Calculated properties

Calculations on a Zn atom (bonded to 4 O; 3.64 Å from the defect) at an O vacancy holding two H (charge 0; as two H on metals; the missing O was bonded to 3 In and 1 Zn; nearest metals Zn at 1.9 Å, In at 2.2 Å, In at 2.2 Å, In at 2.3 Å and Zn at 3.0 Å) in amorphous InGaZnO4 with r²SCAN (remark: not checked against measurements; a learned potential made the glass; with the core hole its sign may differ) yield a Zn 1s XPS binding energy shift (initial-state approximation) referenced to the mean of all Zn sites in the defect-free film of 0.15 eV and an initial-state Zn 1s core-level binding energy shift relative to the same atom in the defect-free structure of 0.05 eV.